| Formula | Case | Method | Remark | Result |
|---|---|---|---|---|
| am-InGaZnO4 with a surface OH concentration of 6.9 per nm² | surface O atom (bonded to 2 H and 2 Zn; donating an H bond to F, donating an H bond to O; 0.1 Å below the adsorbate-free surface's top heavy atom) beside intact adsorbed WF6, surface coverage 0.86 nm⁻² | PBEsol ΔSCF on r2SCAN+rVV10 geometries | its lab check passed, but had no case like this; one small patch, and a learned potential made the glass; the surface is metastable, as it has a lower form; a bond of the surface opens | core-level O 1s binding energy (from the vacuum level of the adsorbate-free surface, calibrated to one measured line) 538.38 eV; core-level O 1s binding-energy shift (relative to the substrate's own line) 3.74 eV |
| am-SiO2 with a surface OH concentration of 4.1 per nm² | O atom (in a molecule with no bond to the surface; bonded to C; one of 3 alike) of intact adsorbed tricarbonyl(1,3-cyclohexadiene)ruthenium, surface coverage 0.69 nm⁻² | PBEsol ΔSCF on r2SCAN+rVV10 geometries | its lab check passed, but had no case like this; one small patch, and a learned potential made the glass; the surface is metastable, as it has a lower form | core-level O 1s binding energy (from the vacuum level of the adsorbate-free surface, calibrated to one measured line) 538.69 eV; core-level O 1s binding-energy shift (relative to the substrate's own line) 0.53 eV |
| aminated m-HfO2(001) surface with bridging NH2 and bridging OH coverages of 3.8 and 3.8 nm⁻², respectively | surface O atom (bonded to 2 Hf; accepting an H bond from O; 0.4 Å below the surface's top heavy atom; one of 4 alike) | HSE06 ΔSCF on r2SCAN+rVV10 geometries | its lab check passed, but had no case like this; the surface is metastable, as it has a lower form | core-level O 1s binding energy (from the vacuum level, calibrated to one measured line) 534.04 eV; core-level O 1s binding-energy shift (relative to the substrate's own line) -0.65 eV |
| amorphous Al2O3 with 7.2 OH per nm² | surface O atom (bonded to H and Al, and to Si of the adsorbate; 0.1 Å below the adsorbate-free surface's top heavy atom) beside intact adsorbed SiMeCl3, coverage 0.90 per nm² | HSE06 ΔSCF on r2SCAN+rVV10 geometries | its lab check passed, but had no case like this; one small patch, and a learned potential made the glass; the surface is metastable, as it has a lower form; at best metastable, as a reacted form is lower; a bond of the surface opens | core-level O 1s binding energy (from the vacuum level of the adsorbate-free surface, calibrated to one measured line) 538.51 eV; core-level O 1s binding-energy shift (relative to the substrate's own line) 2.52 eV |
| gaseous triisopropoxyborane (B(OiPr)3) | O atom (bonded to B and C; one of 3 alike), free molecule | HSE06 ΔSCF on r2SCAN+rVV10 geometries | - | core-level O 1s binding energy (from the vacuum level, calibrated to one measured line) 537.63 eV; core-level O 1s binding-energy shift (relative to O bonded to 2 H in gaseous H2O) -2.27 eV |
| hydroxyl-covered wurtzite-type ZnO(0001) bearing 5.6 bridge-bonded OH groups per square nanometer | surface O atom (bonded to H and Zn, and to Ga of the adsorbate; donating an H bond to O; 0.4 Å above the adsorbate-free surface's top heavy atom) beside the adsorbed product of the step O-H* + GaMe3 → O-GaMe2* + CH4, surface coverage 0.92 nm⁻² | HSE06 ΔSCF on r2SCAN+rVV10 geometries | its lab check passed, but had no case like this; the slab has an unscreened polarization field; the slab's own field lowers the top's lines by roughly 0.2 eV against the substrate's; the product may have lower forms | core-level O 1s binding energy (from the vacuum level of the adsorbate-free surface, calibrated to one measured line) 534.39 eV; core-level O 1s binding-energy shift (relative to the substrate's own line) 1.27 eV |
| Ru(0001), with a quarter layer of O in hcp hollows (2×2) | O atom (in C9H9O3Ru; bonded to C) of the adsorbed product of the step Ru(dmbd)(CO)3 → C9H9O3Ru* + H* (Ru(dmbd)(CO)3 dissociates at a C-H bond of one of the diene's methyls; dmbd = 2,3-dimethylbutadiene), coverage 0.99 per nm² | RPBE ΔSCF on r2SCAN+rVV10 geometries | its lab check passed, but had no case like this; the product may have lower forms | core-level O 1s binding energy (from the Fermi level, calibrated to one measured line) 533.06 eV |
| bare Ir(111) slab | O atom (bonded to Ru, and to Ir of the surface; one of 3 alike) of intact adsorbed RuO4, surface coverage 0.98 nm⁻² | RPBE ΔSCF on r2SCAN+rVV10 geometries | its lab check passed, but had no case like this; at best metastable, as a reacted form is lower | core-level O 1s binding energy (from the Fermi level, calibrated to one measured line) 529.20 eV |
| bare r-TiO2(110) (rutile phase) | surface O atom (bonded to 2 Ti, and to Hf of the adsorbate; level with the adsorbate-free surface's top heavy atom; one of 2 alike) beside the adsorbed product of the step HfCl4 → HfCl3* + Cl*, surface coverage 0.87 nm⁻² | HSE06 ΔSCF on r2SCAN+rVV10 geometries | its lab check passed, but had no case like this; the product may have lower forms | core-level O 1s binding energy (from the vacuum level of the adsorbate-free surface, calibrated to one measured line) 536.02 eV; core-level O 1s binding-energy shift (relative to the substrate's own line) -0.12 eV |
| bare TiN(100) | O atom (in CHO2; bonded to C, and to Ti of the surface; one of 2 alike) of reacted HCOOH (split into CHO2 (on Ti) and H (on N)), coverage 0.86 per nm² | RPBE ΔSCF on r2SCAN+rVV10 geometries | its lab check passed, but had no case like this; other products may be lower | core-level O 1s binding energy (from the Fermi level, calibrated to one measured line) 532.07 eV |
| Mo(110) slab with a p(2×1) array of O adatoms in threefold-coordinated hollows (½ monolayer) | surface O atom (bonded to 3 Mo, and to Hf of the adsorbate; 0.1 Å above the adsorbate-free surface's top heavy atom; one of 2 alike) beside intact adsorbed HfBr4, surface coverage 0.89 nm⁻² | r2SCAN ΔSCF on r2SCAN+rVV10 geometries | its lab check passed, but had no case like this; partly dissociated, with a bond stretched by over 18% | core-level O 1s binding energy (from the Fermi level, calibrated to one measured line) 530.97 eV |
| clean GaAs(110) | O atom (bonded to C, and to Ga of the surface; accepting an H bond from O) of intact adsorbed acetylacetone (enol), surface coverage 0.74 nm⁻² | PBEsol ΔSCF on r2SCAN+rVV10 geometries | its lab check passed, but had no case like this; less sure, as electrons probably drifted into a level that the hole pulls down | core-level O 1s binding energy (from the vacuum level of the adsorbate-free surface, calibrated to one measured line) 537.54 eV |